* HfZrSbAs (P3m1, no. 156): DFT (r2SCAN) density of states within about 0.4 eV of the Fermi level 0.287 states/eV per atom, energy relative to the P-6m2 order 0.948 meV/atom